Relaxed structures from a DFT study of the etch step *TaF + *F → TaF2(g) (the Ta is an adatom, and takes F from the terrace) on Ta(110) with 3.3 F per nm² on its terrace

They can include metastable forms and reference structures, such as a clean host or a free molecule. Learned potentials proposed many of the starting structures, and made any amorphous part.

A slab (F5Ta65), relaxed in r2SCAN+rVV10 with the first 32 atoms held:
70
Lattice="11.4097 0 0 -3.8032 10.7572 0 0 0 22.5" pbc="T T F"
Ta 0.951 1.345 6
Ta 3.803 1.345 6
Ta 6.656 1.345 6
Ta 9.508 1.345 6
Ta 0 4.034 6
Ta 2.852 4.034 6
Ta 5.705 4.034 6
Ta 8.557 4.034 6
Ta -0.951 6.723 6
Ta 1.902 6.723 6
Ta 4.754 6.723 6
Ta 7.606 6.723 6
Ta -1.902 9.412 6
Ta 0.951 9.412 6
Ta 3.803 9.412 6
Ta 6.656 9.412 6
Ta 0 0 8.329
Ta 2.852 0 8.329
Ta 5.705 0 8.329
Ta 8.557 0 8.329
Ta -0.951 2.689 8.329
Ta 1.902 2.689 8.329
Ta 4.754 2.689 8.329
Ta 7.606 2.689 8.329
Ta -1.902 5.379 8.329
Ta 0.951 5.379 8.329
Ta 3.803 5.379 8.329
Ta 6.656 5.379 8.329
Ta -2.852 8.068 8.329
Ta 0 8.068 8.329
Ta 2.852 8.068 8.329
Ta 5.705 8.068 8.329
Ta 0.936 1.358 10.627
Ta 0.007 4.031 10.627
Ta 5.698 4.018 10.619
Ta 7.622 6.744 10.623
Ta -1.899 9.412 10.627
Ta 0.959 9.413 10.624
Ta 3.797 9.41 10.621
Ta 6.64 9.421 10.62
Ta 3.798 1.344 10.665
Ta 9.496 1.347 10.667
Ta 6.656 1.35 10.678
Ta 2.854 4.041 10.676
Ta 8.56 4.025 10.657
Ta -0.936 6.708 10.666
Ta 1.903 6.719 10.681
Ta 4.744 6.712 10.656
Ta 6.751 5.504 12.781
Ta -3.786 10.729 12.803
Ta 1.943 10.651 12.847
Ta -0.926 2.733 12.929
Ta 1.81 2.697 12.893
Ta 0.957 5.31 12.944
Ta -1.855 5.355 12.945
Ta -0.047 8.144 12.894
Ta 2.89 8.081 12.937
Ta 5.68 8.122 12.882
Ta -2.875 8.153 12.893
Ta 4.719 10.703 12.938
Ta 4.698 2.613 12.978
Ta 7.56 2.741 13.001
Ta 3.883 5.31 12.991
Ta -1.014 10.717 12.956
F 3.225 1.61 14.293
F 9.06 1.63 14.259
F 2.409 6.376 14.264
F -0.346 6.477 14.291
Ta 5.865 4.173 14.811
F 5.928 4.157 16.7

A slab (F5Ta65, net moment 0.6 μB), relaxed in r2SCAN+rVV10 with the first 32 atoms held:
70
Lattice="11.4097 0 0 -3.8032 10.7572 0 0 0 22.5" pbc="T T F"
Ta 0.951 1.345 6
Ta 3.803 1.345 6
Ta 6.656 1.345 6
Ta 9.508 1.345 6
Ta 0 4.034 6
Ta 2.852 4.034 6
Ta 5.705 4.034 6
Ta 8.557 4.034 6
Ta -0.951 6.723 6
Ta 1.902 6.723 6
Ta 4.754 6.723 6
Ta 7.606 6.723 6
Ta -1.902 9.412 6
Ta 0.951 9.412 6
Ta 3.803 9.412 6
Ta 6.656 9.412 6
Ta 0 0 8.329
Ta 2.852 0 8.329
Ta 5.705 0 8.329
Ta 8.557 0 8.329
Ta -0.951 2.689 8.329
Ta 1.902 2.689 8.329
Ta 4.754 2.689 8.329
Ta 7.606 2.689 8.329
Ta -1.902 5.379 8.329
Ta 0.951 5.379 8.329
Ta 3.803 5.379 8.329
Ta 6.656 5.379 8.329
Ta -2.852 8.068 8.329
Ta 0 8.068 8.329
Ta 2.852 8.068 8.329
Ta 5.705 8.068 8.329
Ta 0.935 1.357 10.625
Ta 0.005 4.031 10.629
Ta 5.7 4.02 10.63
Ta 7.626 6.751 10.617
Ta -1.899 9.412 10.624
Ta 0.959 9.412 10.624
Ta 3.798 9.408 10.622
Ta 6.641 9.422 10.617
Ta 3.794 1.338 10.659
Ta 9.494 1.348 10.668
Ta 6.654 1.351 10.682
Ta 2.855 4.038 10.678
Ta 8.557 4.029 10.656
Ta -0.936 6.708 10.665
Ta 1.903 6.717 10.683
Ta 4.748 6.71 10.657
Ta 6.745 5.498 12.787
Ta -3.787 10.728 12.801
Ta -0.925 2.733 12.929
Ta 1.811 2.694 12.893
Ta 0.958 5.307 12.946
Ta -1.862 5.356 12.943
Ta -0.047 8.142 12.892
Ta 2.888 8.081 12.939
Ta 5.682 8.118 12.875
Ta -2.877 8.15 12.89
Ta 1.943 10.65 12.852
Ta -1.016 10.715 12.95
Ta 4.716 10.704 12.936
Ta 4.699 2.609 12.97
Ta 7.558 2.747 13.009
Ta 3.885 5.308 12.998
F 3.224 1.601 14.288
F 9.06 1.63 14.259
F 2.41 6.376 14.267
F -0.347 6.474 14.289
Ta 5.849 4.15 14.844
F 5.929 4.237 16.731

A slab (F5Ta65), relaxed in r2SCAN+rVV10 with the first 32 atoms held:
70
Lattice="11.4097 0 0 -3.8032 10.7572 0 0 0 22.5" pbc="T T F"
Ta 0.951 1.345 6
Ta 3.803 1.345 6
Ta 6.656 1.345 6
Ta 9.508 1.345 6
Ta 0 4.034 6
Ta 2.852 4.034 6
Ta 5.705 4.034 6
Ta 8.557 4.034 6
Ta -0.951 6.723 6
Ta 1.902 6.723 6
Ta 4.754 6.723 6
Ta 7.606 6.723 6
Ta -1.902 9.412 6
Ta 0.951 9.412 6
Ta 3.803 9.412 6
Ta 6.656 9.412 6
Ta 0 0 8.329
Ta 2.852 0 8.329
Ta 5.705 0 8.329
Ta 8.557 0 8.329
Ta -0.951 2.689 8.329
Ta 1.902 2.689 8.329
Ta 4.754 2.689 8.329
Ta 7.606 2.689 8.329
Ta -1.902 5.379 8.329
Ta 0.951 5.379 8.329
Ta 3.803 5.379 8.329
Ta 6.656 5.379 8.329
Ta -2.852 8.068 8.329
Ta 0 8.068 8.329
Ta 2.852 8.068 8.329
Ta 5.705 8.068 8.329
Ta 3.775 1.328 10.61
Ta 6.663 1.349 10.65
Ta 0.932 1.36 10.627
Ta -0.004 4.036 10.623
Ta 5.716 4.047 10.613
Ta -0.946 6.718 10.632
Ta -1.91 9.421 10.625
Ta 3.792 9.422 10.629
Ta 6.633 9.425 10.634
Ta 9.5 1.356 10.675
Ta 8.552 4.031 10.675
Ta 2.851 4.051 10.655
Ta 1.897 6.73 10.676
Ta 4.74 6.727 10.668
Ta 7.605 6.728 10.659
Ta 0.957 9.401 10.673
Ta 4.648 2.576 12.749
Ta 0.034 0.005 12.822
Ta 2.774 0.018 12.909
Ta 1.833 2.693 12.9
Ta -1.788 5.358 12.863
Ta 0.929 5.356 12.925
Ta -2.841 8.12 12.922
Ta -0.084 8.073 12.927
Ta 2.917 8.103 12.927
Ta 5.639 8.163 12.878
Ta 1.919 10.727 12.949
Ta -0.928 2.73 12.951
Ta 7.537 2.718 12.998
Ta 3.872 5.329 12.986
Ta 6.691 5.462 12.969
Ta 4.704 10.724 12.95
F 9.07 1.673 14.277
F 2.383 6.434 14.262
F 7.146 7.197 14.262
F 0.403 9.748 14.283
Ta 5.598 3.83 14.788
F 5.604 3.759 16.678

A slab (F5Ta65, net moment 0.5 μB), relaxed in r2SCAN+rVV10 with the first 32 atoms held:
70
Lattice="11.4097 0 0 -3.8032 10.7572 0 0 0 22.5" pbc="T T F"
Ta 0.951 1.345 6
Ta 3.803 1.345 6
Ta 6.656 1.345 6
Ta 9.508 1.345 6
Ta 0 4.034 6
Ta 2.852 4.034 6
Ta 5.705 4.034 6
Ta 8.557 4.034 6
Ta -0.951 6.723 6
Ta 1.902 6.723 6
Ta 4.754 6.723 6
Ta 7.606 6.723 6
Ta -1.902 9.412 6
Ta 0.951 9.412 6
Ta 3.803 9.412 6
Ta 6.656 9.412 6
Ta 0 0 8.329
Ta 2.852 0 8.329
Ta 5.705 0 8.329
Ta 8.557 0 8.329
Ta -0.951 2.689 8.329
Ta 1.902 2.689 8.329
Ta 4.754 2.689 8.329
Ta 7.606 2.689 8.329
Ta -1.902 5.379 8.329
Ta 0.951 5.379 8.329
Ta 3.803 5.379 8.329
Ta 6.656 5.379 8.329
Ta -2.852 8.068 8.329
Ta 0 8.068 8.329
Ta 2.852 8.068 8.329
Ta 5.705 8.068 8.329
Ta 3.771 1.322 10.605
Ta 6.659 1.35 10.649
Ta 0.933 1.36 10.624
Ta -0.002 4.035 10.625
Ta 5.715 4.045 10.622
Ta -0.943 6.717 10.632
Ta -1.909 9.42 10.622
Ta 3.792 9.423 10.631
Ta 6.634 9.427 10.633
Ta 9.498 1.358 10.677
Ta 2.854 4.048 10.656
Ta 8.552 4.033 10.68
Ta 1.9 6.729 10.677
Ta 4.744 6.727 10.669
Ta 7.61 6.734 10.653
Ta 0.958 9.4 10.672
Ta 0.036 0.008 12.819
Ta 4.656 2.583 12.756
Ta 2.775 0.021 12.906
Ta 1.837 2.692 12.893
Ta -1.785 5.36 12.866
Ta 0.93 5.358 12.928
Ta -2.839 8.122 12.918
Ta -0.085 8.073 12.925
Ta 2.919 8.101 12.927
Ta 5.642 8.164 12.876
Ta 1.917 10.729 12.948
Ta -0.931 2.732 12.953
Ta 7.532 2.719 13.002
Ta 3.877 5.325 12.991
Ta 6.695 5.462 12.96
Ta 4.702 10.725 12.952
F 9.07 1.672 14.28
F 2.386 6.433 14.265
F 7.152 7.201 14.257
F 0.404 9.749 14.281
Ta 5.617 3.858 14.823
F 5.579 3.754 16.711

A slab (F5Ta65), relaxed in r2SCAN+rVV10 with the first 32 atoms held:
70
Lattice="11.4097 0 0 -3.8032 10.7572 0 0 0 22.5" pbc="T T F"
Ta 0.951 1.345 6
Ta 3.803 1.345 6
Ta 6.656 1.345 6
Ta 9.508 1.345 6
Ta 0 4.034 6
Ta 2.852 4.034 6
Ta 5.705 4.034 6
Ta 8.557 4.034 6
Ta -0.951 6.723 6
Ta 1.902 6.723 6
Ta 4.754 6.723 6
Ta 7.606 6.723 6
Ta -1.902 9.412 6
Ta 0.951 9.412 6
Ta 3.803 9.412 6
Ta 6.656 9.412 6
Ta 0 0 8.329
Ta 2.852 0 8.329
Ta 5.705 0 8.329
Ta 8.557 0 8.329
Ta -0.951 2.689 8.329
Ta 1.902 2.689 8.329
Ta 4.754 2.689 8.329
Ta 7.606 2.689 8.329
Ta -1.902 5.379 8.329
Ta 0.951 5.379 8.329
Ta 3.803 5.379 8.329
Ta 6.656 5.379 8.329
Ta -2.852 8.068 8.329
Ta 0 8.068 8.329
Ta 2.852 8.068 8.329
Ta 5.705 8.068 8.329
Ta 0.946 1.349 10.622
Ta 3.795 1.318 10.617
Ta 0.013 4.024 10.621
Ta 5.722 4.049 10.621
Ta -1.901 9.411 10.629
Ta 0.958 9.405 10.618
Ta 3.784 9.414 10.623
Ta 6.627 9.426 10.622
Ta 6.672 1.351 10.675
Ta 9.504 1.357 10.667
Ta 2.867 4.037 10.663
Ta 8.558 4.039 10.659
Ta -0.949 6.706 10.668
Ta 1.898 6.714 10.684
Ta 4.737 6.724 10.673
Ta 7.606 6.737 10.667
Ta 4.709 2.55 12.772
Ta -3.78 10.749 12.796
Ta -0.89 2.72 12.94
Ta 1.89 2.661 12.906
Ta -1.807 5.313 12.919
Ta 0.993 5.279 12.938
Ta -0.068 8.131 12.886
Ta -2.883 8.191 12.943
Ta 5.602 8.19 12.87
Ta -0.983 10.718 12.93
Ta 1.876 10.682 12.892
Ta 4.681 10.735 12.929
Ta 7.598 2.785 13.003
Ta 3.875 5.297 12.989
Ta 6.712 5.5 12.976
Ta 2.858 8.1 12.951
F 9.082 1.654 14.261
F -0.327 6.433 14.27
F 2.416 6.39 14.264
F 7.118 7.25 14.275
Ta 5.652 3.866 14.796
F 5.699 3.849 16.686

A slab (F5Ta65, net moment 0.6 μB), relaxed in r2SCAN+rVV10 with the first 32 atoms held:
70
Lattice="11.4097 0 0 -3.8032 10.7572 0 0 0 22.5" pbc="T T F"
Ta 0.951 1.345 6
Ta 3.803 1.345 6
Ta 6.656 1.345 6
Ta 9.508 1.345 6
Ta 0 4.034 6
Ta 2.852 4.034 6
Ta 5.705 4.034 6
Ta 8.557 4.034 6
Ta -0.951 6.723 6
Ta 1.902 6.723 6
Ta 4.754 6.723 6
Ta 7.606 6.723 6
Ta -1.902 9.412 6
Ta 0.951 9.412 6
Ta 3.803 9.412 6
Ta 6.656 9.412 6
Ta 0 0 8.329
Ta 2.852 0 8.329
Ta 5.705 0 8.329
Ta 8.557 0 8.329
Ta -0.951 2.689 8.329
Ta 1.902 2.689 8.329
Ta 4.754 2.689 8.329
Ta 7.606 2.689 8.329
Ta -1.902 5.379 8.329
Ta 0.951 5.379 8.329
Ta 3.803 5.379 8.329
Ta 6.656 5.379 8.329
Ta -2.852 8.068 8.329
Ta 0 8.068 8.329
Ta 2.852 8.068 8.329
Ta 5.705 8.068 8.329
Ta 0.944 1.349 10.619
Ta 3.789 1.313 10.612
Ta 0.015 4.023 10.623
Ta 5.722 4.049 10.63
Ta -1.901 9.412 10.625
Ta 0.957 9.404 10.617
Ta 3.783 9.414 10.625
Ta 6.627 9.428 10.621
Ta 6.667 1.352 10.674
Ta 9.502 1.359 10.669
Ta 2.87 4.034 10.663
Ta 8.557 4.042 10.662
Ta -0.948 6.707 10.669
Ta 1.901 6.715 10.686
Ta 4.74 6.724 10.675
Ta 7.61 6.743 10.662
Ta 4.714 2.559 12.777
Ta -3.78 10.751 12.795
Ta -0.894 2.723 12.941
Ta 1.894 2.66 12.898
Ta -1.806 5.315 12.924
Ta 0.993 5.281 12.941
Ta -0.068 8.133 12.885
Ta -2.881 8.192 12.938
Ta 5.607 8.189 12.869
Ta -0.983 10.721 12.926
Ta 1.875 10.688 12.886
Ta 4.681 10.734 12.931
Ta 7.589 2.784 13.009
Ta 3.879 5.296 12.993
Ta 6.713 5.497 12.968
Ta 2.862 8.101 12.953
F 9.079 1.654 14.263
F -0.324 6.436 14.272
F 2.418 6.389 14.267
F 7.127 7.25 14.269
Ta 5.661 3.885 14.833
F 5.61 3.804 16.721

A slab (F3Ta64), relaxed in r2SCAN+rVV10 with the first 32 atoms held:
67
Lattice="11.4097 0 0 -3.8032 10.7572 0 0 0 22.5" pbc="T T F"
Ta 0.951 1.345 6
Ta 3.803 1.345 6
Ta 6.656 1.345 6
Ta 9.508 1.345 6
Ta 0 4.034 6
Ta 2.852 4.034 6
Ta 5.705 4.034 6
Ta 8.557 4.034 6
Ta -0.951 6.723 6
Ta 1.902 6.723 6
Ta 4.754 6.723 6
Ta 7.606 6.723 6
Ta -1.902 9.412 6
Ta 0.951 9.412 6
Ta 3.803 9.412 6
Ta 6.656 9.412 6
Ta 0 0 8.329
Ta 2.852 0 8.329
Ta 5.705 0 8.329
Ta 8.557 0 8.329
Ta -0.951 2.689 8.329
Ta 1.902 2.689 8.329
Ta 4.754 2.689 8.329
Ta 7.606 2.689 8.329
Ta -1.902 5.379 8.329
Ta 0.951 5.379 8.329
Ta 3.803 5.379 8.329
Ta 6.656 5.379 8.329
Ta -2.852 8.068 8.329
Ta 0 8.068 8.329
Ta 2.852 8.068 8.329
Ta 5.705 8.068 8.329
Ta 0.947 1.349 10.636
Ta 3.808 1.343 10.649
Ta 0.013 4.024 10.628
Ta 2.866 4.022 10.648
Ta 8.558 4.044 10.646
Ta 4.758 6.713 10.647
Ta -1.901 9.414 10.643
Ta 0.957 9.413 10.628
Ta 3.795 9.409 10.629
Ta 6.64 9.418 10.639
Ta 6.65 1.349 10.654
Ta 9.501 1.353 10.672
Ta 5.713 4.032 10.65
Ta -0.943 6.713 10.669
Ta 1.91 6.713 10.689
Ta 7.61 6.723 10.651
Ta -3.777 10.744 12.845
Ta 2.831 0 12.894
Ta 1.932 2.648 12.891
Ta -0.914 2.717 12.921
Ta 4.791 2.686 12.908
Ta 7.572 2.746 12.884
Ta 1.007 5.274 12.936
Ta 3.872 5.312 12.896
Ta -1.903 5.393 12.918
Ta 6.672 5.374 12.909
Ta -0.058 8.141 12.889
Ta 2.9 8.069 12.943
Ta 5.695 8.078 12.867
Ta 8.504 8.113 12.863
Ta 1.858 10.73 12.861
Ta 4.703 10.728 12.924
F 9.029 1.683 14.246
F -0.306 6.422 14.254
F 2.429 6.374 14.257

A slab (F5Ta65), relaxed in r2SCAN+rVV10 with the first 32 atoms held:
70
Lattice="11.4097 0 0 -3.8032 10.7572 0 0 0 22.5" pbc="T T F"
Ta 0.951 1.345 6
Ta 3.803 1.345 6
Ta 6.656 1.345 6
Ta 9.508 1.345 6
Ta 0 4.034 6
Ta 2.852 4.034 6
Ta 5.705 4.034 6
Ta 8.557 4.034 6
Ta -0.951 6.723 6
Ta 1.902 6.723 6
Ta 4.754 6.723 6
Ta 7.606 6.723 6
Ta -1.902 9.412 6
Ta 0.951 9.412 6
Ta 3.803 9.412 6
Ta 6.656 9.412 6
Ta 0 0 8.329
Ta 2.852 0 8.329
Ta 5.705 0 8.329
Ta 8.557 0 8.329
Ta -0.951 2.689 8.329
Ta 1.902 2.689 8.329
Ta 4.754 2.689 8.329
Ta 7.606 2.689 8.329
Ta -1.902 5.379 8.329
Ta 0.951 5.379 8.329
Ta 3.803 5.379 8.329
Ta 6.656 5.379 8.329
Ta -2.852 8.068 8.329
Ta 0 8.068 8.329
Ta 2.852 8.068 8.329
Ta 5.705 8.068 8.329
Ta 0.977 1.322 10.636
Ta 3.8 1.345 10.624
Ta 6.642 1.356 10.637
Ta 0.002 3.998 10.613
Ta 5.696 4.037 10.642
Ta 1.9 6.727 10.596
Ta 7.631 6.725 10.626
Ta 3.803 9.433 10.611
Ta 9.521 1.34 10.671
Ta 2.856 4.042 10.672
Ta 8.563 4.034 10.677
Ta -0.94 6.708 10.662
Ta 4.758 6.729 10.651
Ta -1.887 9.391 10.666
Ta 0.942 9.406 10.679
Ta 6.668 9.397 10.682
Ta 0.943 5.306 12.808
Ta 6.645 5.431 12.798
Ta 2.876 8.147 12.823
Ta 8.461 0.05 12.892
Ta 5.69 0.087 12.88
Ta -0.867 2.628 12.94
Ta 1.93 2.615 12.872
Ta 4.747 2.68 12.868
Ta 7.549 2.716 12.924
Ta -2.816 7.999 12.913
Ta -3.71 10.734 12.942
Ta -0.914 10.756 12.877
Ta -1.884 5.362 12.966
Ta 5.724 8.034 12.958
Ta 3.841 5.421 13.144
Ta -0.041 8.01 13.141
F 9.989 0.835 14.279
F 9.063 3.531 14.295
F 7.16 9.043 14.281
Ta 1.906 6.714 14.855
F 3.528 5.596 15.253
F 0.3 7.843 15.261

A slab (F5Ta65), relaxed in r2SCAN+rVV10 with the first 32 atoms held:
70
Lattice="11.4097 0 0 -3.8032 10.7572 0 0 0 22.5" pbc="T T F"
Ta 0.951 1.345 6
Ta 3.803 1.345 6
Ta 6.656 1.345 6
Ta 9.508 1.345 6
Ta 0 4.034 6
Ta 2.852 4.034 6
Ta 5.705 4.034 6
Ta 8.557 4.034 6
Ta -0.951 6.723 6
Ta 1.902 6.723 6
Ta 4.754 6.723 6
Ta 7.606 6.723 6
Ta -1.902 9.412 6
Ta 0.951 9.412 6
Ta 3.803 9.412 6
Ta 6.656 9.412 6
Ta 0 0 8.329
Ta 2.852 0 8.329
Ta 5.705 0 8.329
Ta 8.557 0 8.329
Ta -0.951 2.689 8.329
Ta 1.902 2.689 8.329
Ta 4.754 2.689 8.329
Ta 7.606 2.689 8.329
Ta -1.902 5.379 8.329
Ta 0.951 5.379 8.329
Ta 3.803 5.379 8.329
Ta 6.656 5.379 8.329
Ta -2.852 8.068 8.329
Ta 0 8.068 8.329
Ta 2.852 8.068 8.329
Ta 5.705 8.068 8.329
Ta 0.945 1.323 10.632
Ta 9.506 1.342 10.627
Ta 2.844 4.04 10.593
Ta 4.773 6.736 10.633
Ta 7.635 6.712 10.639
Ta -1.882 9.39 10.639
Ta 3.805 9.416 10.627
Ta 3.811 1.358 10.656
Ta 6.648 1.35 10.661
Ta 0.003 4.031 10.666
Ta 5.695 4.022 10.656
Ta 8.554 4.025 10.674
Ta -0.938 6.715 10.655
Ta 1.906 6.721 10.666
Ta 0.958 9.419 10.674
Ta 6.665 9.406 10.667
Ta 8.528 0.021 12.808
Ta 1.867 2.66 12.828
Ta 3.82 5.423 12.828
Ta 6.659 5.377 12.804
Ta -0.951 10.755 12.806
Ta 10.481 2.605 12.884
Ta -1.901 5.408 12.941
Ta -2.802 8.033 12.909
Ta -0.027 8.058 12.94
Ta 2.939 8.076 12.885
Ta 7.613 2.677 12.963
Ta 5.722 8.046 12.961
Ta -3.778 10.747 12.962
Ta 1.915 10.755 12.962
Ta 0.956 5.374 13.104
Ta 4.782 2.671 13.167
F 9.107 3.673 14.287
F 1.473 9.016 14.287
F 7.17 9.048 14.315
Ta 2.833 4.049 14.875
F 1.218 5.191 15.239
F 4.441 2.912 15.277

A slab (F5Ta65), relaxed in r2SCAN+rVV10 with the first 32 atoms held:
70
Lattice="11.4097 0 0 -3.8032 10.7572 0 0 0 22.5" pbc="T T F"
Ta 0.951 1.345 6
Ta 3.803 1.345 6
Ta 6.656 1.345 6
Ta 9.508 1.345 6
Ta 0 4.034 6
Ta 2.852 4.034 6
Ta 5.705 4.034 6
Ta 8.557 4.034 6
Ta -0.951 6.723 6
Ta 1.902 6.723 6
Ta 4.754 6.723 6
Ta 7.606 6.723 6
Ta -1.902 9.412 6
Ta 0.951 9.412 6
Ta 3.803 9.412 6
Ta 6.656 9.412 6
Ta 0 0 8.329
Ta 2.852 0 8.329
Ta 5.705 0 8.329
Ta 8.557 0 8.329
Ta -0.951 2.689 8.329
Ta 1.902 2.689 8.329
Ta 4.754 2.689 8.329
Ta 7.606 2.689 8.329
Ta -1.902 5.379 8.329
Ta 0.951 5.379 8.329
Ta 3.803 5.379 8.329
Ta 6.656 5.379 8.329
Ta -2.852 8.068 8.329
Ta 0 8.068 8.329
Ta 2.852 8.068 8.329
Ta 5.705 8.068 8.329
Ta 0.966 1.331 10.642
Ta 6.649 1.353 10.642
Ta -0.007 4.008 10.612
Ta 1.892 6.728 10.587
Ta 4.752 6.726 10.647
Ta 7.621 6.722 10.637
Ta 3.812 9.435 10.621
Ta 6.682 9.397 10.639
Ta 3.802 1.341 10.669
Ta 9.519 1.339 10.669
Ta 2.847 4.047 10.663
Ta 5.7 4.037 10.651
Ta 8.555 4.04 10.677
Ta -0.952 6.725 10.657
Ta -1.884 9.402 10.663
Ta 0.937 9.406 10.678
Ta 5.768 0.029 12.844
Ta 0.904 5.335 12.794
Ta 6.633 5.404 12.831
Ta 2.867 8.103 12.824
Ta 5.718 8.054 12.848
Ta -0.879 2.656 12.94
Ta 1.87 2.69 12.869
Ta 4.769 2.687 12.932
Ta 7.534 2.707 12.92
Ta 8.54 8.06 12.9
Ta -3.729 10.717 12.887
Ta 4.779 10.738 12.94
Ta 2.848 0.009 12.961
Ta 9.473 5.391 12.956
Ta 3.813 5.406 13.129
Ta -0.051 8.067 13.149
F 10.026 0.956 14.283
F 3.302 1.728 14.302
F 9.069 3.567 14.29
Ta 1.874 6.7 14.855
F 3.476 5.543 15.239
F 0.288 7.858 15.266
